DFT results

Tl₂PdTe₂ in Pbam
functional: r2SCAN+rVV10
net moment: 0.00 μB/atom

Cu₂VO₃ in P1
functional: r2SCAN+U
net moment: 0.17 μB/atom

PbF in R-3m
functional: r2SCAN+rVV10
net moment: 0.14 μB/atom

FeAl2B2 in P4/mbm
functional: DFT (PBEsol)
net moment: 0.00 μB/atom

BaSb₂ in P2₁/m
functional: r2SCAN+rVV10
net moment: 0.00 μB/atom

LiZr8CoPd8Pb8 in F-43m
functional: DFT (r2SCAN)
remark: the magnetic order is undecided
net moment: 0.08 μB/atom

CaGa2P2 in P63/mmc
functional: DFT (r2SCAN)
net moment: 0.00 μB/atom

Fe₃Cu₂ZnAl₄ in Pmmm
functional: DFT (r2SCAN)
net moment: 0.00 μB/atom

AuSiNS in I4/mmm
functional: r2SCAN+rVV10
net moment: 0.00 μB/atom

Ca₂AgTaO₆ in P2₁/m
functional: DFT (r2SCAN)
net moment: 0.00 μB/atom

Ta₄Si in P4₂/m
functional: DFT (r2SCAN)
net moment: 0.00 μB/atom

VCrGe₂ in P2₁/m
functional: DFT (r2SCAN)
net moment: 0.00 μB/atom

MgFeVO₄ in Imma
functional: r2SCAN+U
net moment: 0.43 μB/atom

Al₅B₁₂ in P6/mmm
functional: DFT (r2SCAN)
net moment: 0.00 μB/atom

Mg₃RuO₆ in R3̄
functional: DFT (r2SCAN)
net moment: 0.20 μB/atom

BiSbSe3 in R3m
functional: r2SCAN+rVV10
net moment: 0.00 μB/atom

Y2RuO5 in P21/c
functional: DFT (r2SCAN)
remark: the magnetic order is undecided
net moment: 0.25 μB/atom

BiNbReO₆ in R3
functional: hybrid DFT (HSE06)
net moment: 0.00 μB/atom

InHfSbS₅ in Cm
functional: r2SCAN+rVV10
net moment: 0.00 μB/atom

CuFe₂GeC₂O₄F₁₂ in C2/c
functional: r2SCAN+rVV10
remark: the magnetic order is undecided
net moment: 0.05 μB/atom

Ni₃Pd₄Zn in P4/mmm
functional: DFT (r2SCAN)
remark: the magnetic order is undecided
net moment: 0.00 μB/atom

Ba₂Si(BF₄)₂F₆ in P1̄
functional: DFT (r2SCAN)
net moment: 0.00 μB/atom

Zr2SiN4 in Fd-3m
functional: DFT (r2SCAN)
net moment: 0.00 μB/atom

Ga₃S₄ in R3̄m
functional: r2SCAN+rVV10
net moment: 0.00 μB/atom

HfTi₃Fe₂Pd₃Sn₄ in P4₂mc
functional: DFT (r2SCAN)
remark: the magnetic order is undecided
net moment: 0.24 μB/atom

Bi2PtO6 in P212121
functional: r2SCAN+rVV10
net moment: 0.00 μB/atom

CoGa₃O₆ in P6̄m2
functional: r2SCAN+rVV10
remark: the magnetic order is undecided
net moment: 0.00 μB/atom

Zn₂AlPN₄ in Pmn2₁
functional: r2SCAN+rVV10
net moment: 0.00 μB/atom

ZnHfO₃ in P6₃mc
functional: DFT (r2SCAN)
net moment: 0.00 μB/atom

CoNbN₂ in P6₃mc
functional: DFT (r2SCAN)
net moment: 0.00 μB/atom

Hf₅MoN₆ in C2/m
functional: DFT (r2SCAN)
net moment: 0.00 μB/atom

ZnGa₂SiN₄ in P3m1
functional: DFT (r2SCAN)
net moment: 0.00 μB/atom